## non-crystalline InGaZnO4 formed by cooling at 3 kelvin per picosecond, Zn atom (neighbours O at 1.85, 1.90 and 2.02 Å; H at 1.66 Å; nearest metal Zn at 2.81 Å; 1.62 Å from the defect) at an O vacancy holding one H (charge -1; as H on metal; the missing O was bonded to 1 In, 1 Ga and 2 Zn; nearest metals Zn at 1.6 Å, Zn at 1.9 Å, Ga at 2.2 Å, In at 2.6 Å and Ga at 3.0 Å)
LAK ΔSCF on r2SCAN geometries results
remark: not checked against measurements; a learned potential made the glass; metals trap two of the electrons, and in HSE06 such forms are almost never as stable as charge +1; without the cell's charged background, about 0.2 eV higher per unit of positive charge
ΔEB(Zn 2p) with respect to the pristine-film Zn average: 0.17 eV